Relaxed structures from a DFT study of As on Se's site at the Se core of the 30° Shockley partial in ZnSe (F-43m)

They can include metastable forms and reference structures, such as a clean host or a free molecule. Learned potentials proposed many of the starting structures, and made any amorphous part.

The defect in the dipole's cell (AsSe287Zn288, charge +1), relaxed in r2SCAN:
576
Lattice="21.4935 -19.6491 0.9503 20.2659 19.6491 -1.1305 0 0 16.0278" pbc="T T T"
Zn 27.241 10.263 -0.51
Se 27.248 12.697 -0.47
Se 15.679 6.094 -0.392
Zn 24.955 6.979 -0.407
Se 17.984 9.375 -0.379
Se 24.94 9.42 -0.423
Zn 13.331 10.173 -0.446
Zn 20.298 10.203 -0.372
Se 13.36 12.648 -0.437
Zn 15.691 13.453 -0.362
Zn 22.629 13.493 -0.376
Zn 22.725 3.692 -0.266
Se 22.663 6.137 -0.347
Zn 17.993 6.916 -0.349
Se 20.315 12.657 -0.349
Se 22.668 15.944 -0.305
Zn 18.081 16.752 -0.265
Se 25.254 -0.419 -0.06
Zn 20.654 0.413 -0.058
Zn 27.497 0.467 -0.086
Se 18.386 -0.427 -0.02
Zn 13.841 0.363 -0.033
Se 23.128 -3.679 0.108
Zn 18.493 -2.875 0.121
Zn 25.434 -2.876 0.127
Se 16.215 -3.723 0.216
Se 30.21 -3.624 0.234
Zn 16.242 -6.163 0.267
Zn 30.19 -6.127 0.321
Zn 11.647 -3.005 0.325
Se 13.958 -7.036 0.398
Zn 9.301 -6.144 0.562
Se 9.31 -3.708 0.632
Zn 32.562 -2.919 0.577
Se 37.238 -3.73 0.663
Zn 4.717 -2.861 0.774
Se 39.698 -0.434 0.806
Zn 9.462 0.356 0.768
Se 4.777 -0.406 0.901
Se 32.775 -0.422 0.861
Zn 37.418 0.406 0.86
Zn 2.51 0.436 0.963
Se 37.581 2.853 1.065
Se 9.827 2.776 1.227
Zn 5.076 3.705 1.165
Zn 33.083 3.787 1.209
Se 33.066 6.202 1.283
Zn 7.49 6.942 1.334
Zn 30.748 0.667 1.409
Se 30.753 3.032 1.457
Zn 12.2 3.538 1.537
Se 12.163 6.036 1.505
Zn 28.411 7.033 1.466
Se 28.409 9.458 1.48
Zn 26.098 13.521 1.547
Se 26.13 6.164 1.593
Zn 14.481 6.877 1.599
Se 14.492 9.352 1.565
Se 21.468 9.397 1.629
Zn 16.813 10.175 1.622
Zn 23.775 10.234 1.587
Se 16.842 12.64 1.641
Se 23.787 12.68 1.615
Se 16.946 2.841 1.711
Se 23.899 2.863 1.748
Zn 19.246 3.665 1.741
Zn 26.16 3.73 1.666
Se 19.18 6.118 1.661
Zn 21.484 6.947 1.654
Zn 19.164 13.469 1.66
Se 19.216 15.927 1.731
Zn 21.538 16.772 1.712
Se 28.713 -0.406 1.944
Zn 17.163 0.394 1.939
Zn 24.081 0.421 1.931
Se 14.892 -0.439 2.024
Se 21.808 -0.418 1.962
Se 24.227 -16.762 2.095
Zn 19.635 -15.948 2.134
Se 19.652 -3.688 2.138
Zn 21.947 -2.87 2.105
Se 19.699 -13.499 2.214
Se 26.642 -13.484 2.196
Zn 22.019 -12.669 2.183
Se 22.04 -10.213 2.216
Zn 24.359 -9.4 2.219
Se 24.356 -6.937 2.196
Zn 19.703 -6.137 2.204
Zn 26.674 -6.14 2.233
Se 26.643 -3.666 2.152
Zn 15.01 -2.887 2.187
Zn 28.967 -2.893 2.195
Zn 15.128 -12.668 2.311
Se 29.011 -10.232 2.287
Zn 17.423 -9.404 2.272
Se 17.401 -6.962 2.273
Se 31.358 -6.954 2.342
Se 15.118 -10.241 2.367
Zn 31.34 -9.443 2.386
Zn 12.776 -6.174 2.377
Se 12.745 -3.754 2.361
Zn 10.462 -9.39 2.495
Se 10.455 -6.962 2.547
Zn 33.696 -6.187 2.512
Se 33.742 -3.706 2.582
Se 5.866 -3.688 2.749
Zn 36.096 -2.912 2.671
Zn 8.184 -2.836 2.668
Se 8.256 -0.402 2.78
Zn 40.85 0.414 2.826
Se 36.243 -0.444 2.851
Zn 5.996 0.426 2.877
Zn 33.999 0.456 2.887
Se 1.372 -0.417 2.958
Zn 36.478 3.706 3.084
Se 6.251 2.877 3.151
Se 34.152 2.882 3.191
Zn 8.638 3.597 3.236
Se 8.658 6.086 3.325
Zn 31.909 7.025 3.302
Zn 29.554 3.829 3.476
Se 29.589 6.237 3.456
Zn 10.993 6.876 3.489
Se 11.006 9.365 3.451
Zn 27.24 10.264 3.496
Se 27.244 12.696 3.537
Se 13.43 2.794 3.599
Se 15.681 6.098 3.616
Zn 24.953 6.979 3.6
Se 17.987 9.378 3.628
Se 24.939 9.419 3.584
Zn 13.331 10.171 3.56
Zn 20.301 10.206 3.634
Se 13.36 12.647 3.569
Zn 15.691 13.453 3.645
Zn 22.637 13.498 3.628
Se 11.496 -0.562 3.726
Se 27.334 2.893 3.676
Zn 15.732 3.636 3.692
Zn 22.718 3.688 3.741
Se 22.661 6.135 3.66
Zn 17.995 6.919 3.657
Se 20.321 12.66 3.657
Se 22.684 15.949 3.698
Zn 18.083 16.751 3.745
Se 20.432 2.854 3.762
Zn 20.609 0.408 3.94
Zn 27.497 0.469 3.924
Se 18.328 -0.42 3.967
Se 25.253 -0.418 3.954
Zn 13.66 0.347 4.04
Se 20.762 -16.782 4.129
Zn 23.088 -15.941 4.105
Se 23.127 -3.679 4.123
Zn 18.457 -2.867 4.125
Zn 25.433 -2.875 4.138
Se 23.165 -13.486 4.182
Zn 18.565 -12.67 4.229
Zn 25.491 -12.669 4.199
Se 25.525 -10.205 4.224
Zn 20.884 -9.4 4.224
Se 20.868 -6.947 4.211
Se 27.866 -6.93 4.248
Zn 23.177 -6.137 4.196
Se 16.167 -3.689 4.209
Se 30.211 -3.625 4.24
Se 16.249 -13.504 4.304
Se 18.571 -10.223 4.271
Zn 27.853 -9.407 4.28
Zn 16.222 -6.131 4.271
Zn 30.192 -6.128 4.326
Zn 13.949 -9.406 4.368
Se 13.928 -6.977 4.381
Zn 11.591 -2.847 4.403
Se 11.627 -10.2 4.484
Zn 9.294 -6.135 4.569
Se 9.291 -3.71 4.646
Zn 32.563 -2.919 4.583
Se 37.24 -3.73 4.672
Zn 4.738 -2.854 4.77
Se 39.699 -0.436 4.823
Se 4.829 -0.399 4.877
Se 32.775 -0.422 4.867
Zn 9.603 0.335 4.889
Zn 37.42 0.403 4.871
Zn 2.551 0.431 4.958
Se 37.584 2.85 5.073
Zn 5.094 3.699 5.154
Zn 33.084 3.795 5.215
Se 9.82 2.803 5.261
Se 33.066 6.211 5.287
Zn 7.499 6.932 5.317
Zn 30.751 0.672 5.414
Se 30.755 3.037 5.463
Zn 12.179 3.561 5.544
Se 12.165 6.056 5.515
Zn 28.408 7.033 5.473
Se 28.406 9.458 5.488
Se 26.127 6.162 5.6
Zn 14.484 6.885 5.606
Se 14.496 9.359 5.572
Se 21.468 9.397 5.636
Zn 16.817 10.179 5.628
Zn 23.775 10.234 5.594
Se 16.847 12.644 5.648
Se 23.787 12.68 5.623
Zn 26.097 13.523 5.553
Se 16.941 2.844 5.723
Zn 26.155 3.727 5.673
Se 19.179 6.12 5.669
Zn 21.483 6.947 5.661
Zn 19.17 13.472 5.666
Se 19.228 15.93 5.738
Zn 21.554 16.776 5.716
Se 23.892 2.86 5.755
Zn 19.239 3.666 5.75
Se 28.718 -0.405 5.95
Zn 24.056 0.417 5.935
Se 14.87 -0.424 6.049
Se 21.775 -0.417 5.964
Zn 17.14 0.395 5.953
Se 24.242 -16.764 6.095
Zn 19.638 -15.951 6.143
Se 19.626 -3.679 6.141
Zn 21.927 -2.868 6.109
Se 19.703 -13.502 6.221
Se 26.649 -13.488 6.196
Zn 22.021 -12.671 6.192
Se 22.045 -10.216 6.222
Zn 24.362 -9.401 6.226
Se 24.361 -6.94 6.203
Zn 19.689 -6.129 6.21
Zn 26.677 -6.14 6.239
Se 26.647 -3.667 6.158
Zn 14.98 -2.866 6.207
Zn 28.97 -2.893 6.201
Zn 15.123 -12.641 6.315
Se 29.014 -10.239 6.286
Zn 17.414 -9.387 6.277
Se 31.359 -6.956 6.348
Se 17.383 -6.943 6.276
Se 15.103 -10.208 6.367
Zn 31.341 -9.445 6.389
Zn 12.763 -6.151 6.388
Se 12.717 -3.735 6.385
Zn 10.458 -9.387 6.502
Zn 33.696 -6.188 6.518
Se 10.448 -6.961 6.553
Se 33.742 -3.706 6.588
Zn 36.096 -2.913 6.678
Zn 8.18 -2.839 6.675
Se 5.862 -3.686 6.758
Se 8.256 -0.398 6.808
Zn 40.876 0.411 6.832
Se 36.239 -0.445 6.859
Zn 6 0.435 6.879
Zn 33.997 0.457 6.892
Se 1.406 -0.414 6.961
Zn 36.478 3.706 7.086
Se 6.248 2.885 7.157
Se 34.152 2.883 7.196
Zn 8.622 3.64 7.235
Se 8.653 6.117 7.333
Zn 31.91 7.027 7.308
Zn 29.554 3.83 7.482
Se 29.589 6.238 7.462
Zn 10.993 6.889 7.497
Se 11.007 9.375 7.459
Zn 27.236 10.26 7.504
Se 27.236 12.693 7.546
Se 13.42 2.806 7.607
Se 15.68 6.102 7.625
Zn 24.949 6.976 7.608
Se 17.988 9.379 7.635
Se 24.936 9.416 7.592
Zn 13.333 10.175 7.568
Zn 20.302 10.206 7.641
Se 13.362 12.651 7.577
Zn 22.639 13.5 7.635
Se 27.334 2.893 7.68
Zn 15.722 3.64 7.7
Zn 22.712 3.684 7.75
Se 22.657 6.131 7.667
Zn 17.994 6.919 7.665
Se 20.324 12.662 7.665
Zn 15.693 13.454 7.652
Se 22.691 15.951 7.708
Zn 18.086 16.752 7.748
Se 20.424 2.85 7.77
Se 11.504 -0.552 7.941
Se 25.253 -0.42 7.948
Zn 27.495 0.468 7.925
Se 18.291 -0.416 7.994
Zn 20.581 0.403 7.952
Se 20.771 -16.784 8.134
Zn 23.099 -15.946 8.107
Se 23.126 -3.681 8.118
Zn 18.437 -2.862 8.135
Zn 25.432 -2.877 8.14
Zn 13.673 0.369 8.072
Se 23.171 -13.49 8.187
Zn 18.565 -12.67 8.231
Zn 25.498 -12.674 8.201
Se 25.528 -10.21 8.23
Zn 20.885 -9.402 8.226
Se 20.868 -6.95 8.207
Zn 23.178 -6.138 8.198
Se 16.141 -3.675 8.23
Se 30.212 -3.626 8.247
Se 16.249 -13.503 8.297
Se 18.572 -10.224 8.266
Zn 27.855 -9.409 8.279
Se 27.867 -6.931 8.253
Zn 16.208 -6.119 8.282
Zn 30.193 -6.129 8.332
Zn 13.94 -9.38 8.379
Se 13.906 -6.946 8.405
Zn 11.577 -2.867 8.437
Se 11.626 -10.197 8.489
Zn 9.286 -6.148 8.576
Zn 32.563 -2.919 8.59
Se 9.28 -3.723 8.656
Se 37.242 -3.729 8.677
Zn 4.746 -2.851 8.782
Se 39.702 -0.435 8.82
Se 4.867 -0.395 8.902
Se 32.773 -0.422 8.873
Zn 9.541 0.4 8.873
Zn 37.422 0.406 8.873
Zn 2.578 0.427 8.972
Se 37.585 2.853 9.076
Zn 5.091 3.699 9.162
Zn 33.082 3.79 9.221
Se 9.792 2.843 9.267
Se 33.065 6.205 9.292
Zn 7.491 6.952 9.323
Zn 30.747 0.668 9.419
Se 30.753 3.033 9.468
Zn 12.165 3.567 9.546
Se 12.16 6.06 9.525
Zn 28.409 7.031 9.479
Se 28.407 9.455 9.494
Se 26.128 6.161 9.606
Zn 14.482 6.883 9.616
Se 14.495 9.358 9.581
Se 21.465 9.394 9.643
Zn 16.816 10.178 9.635
Zn 23.772 10.234 9.601
Se 23.786 12.681 9.631
Zn 26.097 13.524 9.564
Se 16.927 2.835 9.731
Zn 26.157 3.727 9.678
Se 19.174 6.113 9.677
Zn 21.478 6.943 9.668
Se 16.846 12.643 9.655
Zn 19.168 13.471 9.672
Se 19.223 15.929 9.743
Zn 21.548 16.774 9.72
Se 23.896 2.859 9.759
Zn 19.23 3.658 9.76
Se 21.796 -0.423 9.949
Zn 24.071 0.417 9.932
Se 28.713 -0.407 9.954
Zn 17.085 0.386 9.994
Se 24.243 -16.766 10.105
Zn 19.64 -15.951 10.145
Se 19.639 -3.69 10.129
Zn 21.935 -2.873 10.108
Se 14.791 -0.414 10.147
Se 19.703 -13.501 10.224
Se 26.649 -13.488 10.206
Zn 22.023 -12.672 10.195
Se 22.044 -10.216 10.226
Zn 24.362 -9.402 10.23
Se 24.359 -6.94 10.207
Zn 19.696 -6.138 10.207
Zn 26.677 -6.142 10.244
Se 26.645 -3.669 10.163
Zn 14.963 -2.854 10.238
Zn 28.968 -2.894 10.207
Zn 15.125 -12.659 10.311
Se 29.012 -10.224 10.294
Zn 17.421 -9.4 10.274
Se 17.393 -6.96 10.263
Se 15.112 -10.229 10.351
Zn 31.342 -9.438 10.397
Se 31.36 -6.95 10.356
Zn 12.743 -6.115 10.426
Zn 10.461 -9.393 10.51
Zn 33.697 -6.185 10.525
Se 12.678 -3.682 10.47
Se 10.443 -6.966 10.564
Se 33.743 -3.704 10.595
Zn 8.202 -2.869 10.698
Zn 36.097 -2.911 10.684
Se 5.871 -3.681 10.774
Zn 40.867 0.414 10.832
Se 8.34 -0.412 10.85
Se 36.241 -0.443 10.862
Zn 6.051 0.429 10.913
Zn 33.997 0.456 10.898
Se 1.394 -0.415 10.955
Zn 36.478 3.705 11.091
Se 6.246 2.883 11.168
Se 34.151 2.882 11.202
Zn 8.601 3.677 11.244
Se 8.646 6.143 11.34
Zn 31.908 7.015 11.315
Zn 29.553 3.824 11.489
Se 29.586 6.232 11.469
Zn 10.991 6.896 11.507
Se 11.007 9.38 11.468
Zn 27.232 10.248 11.51
Se 13.387 2.771 11.614
Se 15.67 6.084 11.633
Zn 24.95 6.972 11.613
Se 17.983 9.371 11.642
Se 24.931 9.412 11.598
Zn 13.333 10.177 11.575
Zn 20.297 10.202 11.648
Se 13.361 12.652 11.584
Se 27.227 12.679 11.555
Zn 22.633 13.496 11.643
Se 27.333 2.89 11.687
Zn 15.701 3.616 11.706
Se 22.658 6.132 11.673
Zn 17.985 6.91 11.672
Se 20.319 12.658 11.672
Zn 15.693 13.455 11.658
Se 22.678 15.948 11.714
Se 20.435 2.851 11.773
Zn 22.719 3.687 11.754
Zn 18.083 16.753 11.754
Zn 20.633 0.406 11.937
Zn 27.496 0.466 11.932
Se 18.361 -0.433 11.957
Se 25.252 -0.421 11.955
Se 20.768 -16.782 12.141
Zn 23.096 -15.944 12.113
Se 23.127 -3.681 12.124
Zn 18.469 -2.88 12.13
Zn 25.433 -2.878 12.146
Se 23.169 -13.488 12.194
Zn 18.565 -12.673 12.236
Zn 25.496 -12.671 12.208
Se 25.527 -10.207 12.238
Zn 20.884 -9.403 12.231
Se 20.868 -6.951 12.213
Zn 23.177 -6.139 12.204
Se 16.186 -3.718 12.201
Zn 13.605 0.345 12.228
Se 16.248 -13.505 12.303
Se 18.571 -10.226 12.272
Zn 27.853 -9.407 12.292
Se 27.866 -6.93 12.262
Zn 16.231 -6.156 12.275
Zn 30.192 -6.127 12.34
Se 30.21 -3.624 12.254
Zn 13.953 -9.436 12.365
Se 13.939 -7.011 12.37
Se 11.625 -10.211 12.496
Zn 9.28 -6.181 12.589
Zn 11.589 -2.934 12.581
Zn 32.563 -2.919 12.597
Se 9.274 -3.761 12.685
Se 37.24 -3.728 12.684
Zn 4.73 -2.852 12.789
Se 39.699 -0.434 12.824
Se 4.834 -0.395 12.89
Se 32.775 -0.422 12.88
Zn 9.386 0.423 12.94
Zn 37.419 0.406 12.879
Zn 2.55 0.431 12.964
Se 37.582 2.853 13.083
As 11.536 -0.588 13.15
Zn 5.084 3.702 13.173
Zn 33.082 3.787 13.228
Se 9.751 2.867 13.27
Se 33.065 6.202 13.3
Zn 7.49 6.947 13.346
Zn 30.748 0.667 13.427
Se 30.753 3.031 13.476
Zn 12.143 3.56 13.546
Se 12.154 6.053 13.532
Zn 28.407 7.023 13.487
Se 28.401 9.446 13.501
Se 26.126 6.159 13.613
Zn 14.478 6.879 13.621
Se 14.492 9.354 13.587
Se 21.465 9.395 13.65
Zn 16.813 10.175 13.642
Zn 23.771 10.229 13.609
Se 23.778 12.675 13.639
Zn 26.087 13.509 13.572
Se 16.953 2.838 13.729
Zn 26.158 3.725 13.686
Se 19.18 6.121 13.682
Zn 21.484 6.946 13.675
Se 16.843 12.64 13.662
Zn 19.165 13.47 13.679
Zn 21.541 16.776 13.729
Se 23.897 2.859 13.767
Zn 19.249 3.67 13.761
Se 19.218 15.928 13.75
Zn 24.075 0.417 13.943
Se 21.799 -0.419 13.965
Se 28.713 -0.407 13.962
Zn 17.277 0.405 13.973
Se 24.236 -16.765 14.113
Se 19.647 -3.69 14.141
Zn 21.943 -2.869 14.117
Se 15.052 -0.486 14.066
Zn 19.637 -15.95 14.153
Se 19.7 -13.5 14.232
Se 26.645 -13.487 14.213
Zn 22.02 -12.67 14.202
Se 22.042 -10.215 14.234
Zn 24.36 -9.401 14.238
Se 24.357 -6.939 14.215
Zn 19.7 -6.14 14.217
Se 26.644 -3.667 14.171
Zn 15.062 -2.929 14.233
Zn 28.967 -2.894 14.214
Zn 15.126 -12.664 14.322
Se 29.01 -10.228 14.307
Zn 17.42 -9.407 14.285
Se 17.397 -6.965 14.277
Zn 26.675 -6.141 14.253
Se 15.11 -10.235 14.366
Zn 31.34 -9.44 14.408
Se 31.358 -6.951 14.364
Zn 12.797 -6.31 14.418
Se 12.836 -3.909 14.424
Zn 10.455 -9.417 14.521
Zn 33.696 -6.186 14.533
Se 10.45 -6.993 14.572
Se 33.741 -3.705 14.603
Zn 8.152 -2.877 14.692
Zn 36.096 -2.911 14.691
Se 5.838 -3.699 14.781
Zn 40.86 0.414 14.838
Se 8.136 -0.425 14.86
Se 36.241 -0.443 14.87
Zn 5.901 0.454 14.946
Zn 33.997 0.455 14.906
Se 1.387 -0.413 14.96
Zn 36.477 3.704 15.1
Se 6.226 2.892 15.186
Se 34.151 2.881 15.211
Zn 8.601 3.656 15.278
Zn 31.909 7.011 15.325
Se 8.644 6.124 15.362
Zn 29.554 3.823 15.497
Se 29.587 6.23 15.478
Zn 10.989 6.885 15.517
Se 11.005 9.371 15.475
Se 13.43 2.78 15.6
Se 11.618 -0.611 15.654
Se 27.333 2.891 15.696
Zn 15.738 3.632 15.706
Se 20.441 2.855 15.781
Se 20.763 -16.781 16.149
Zn 23.09 -15.942 16.122
Se 23.165 -13.486 16.202
Zn 18.564 -12.672 16.246
Zn 25.493 -12.671 16.218
Se 25.524 -10.207 16.246
Zn 20.883 -9.402 16.241
Se 20.868 -6.949 16.225
Zn 23.177 -6.137 16.213
Se 16.247 -13.506 16.316
Se 18.57 -10.226 16.285
Zn 27.852 -9.408 16.303
Se 27.864 -6.93 16.27
Zn 13.961 -9.457 16.398
Se 11.628 -10.215 16.508
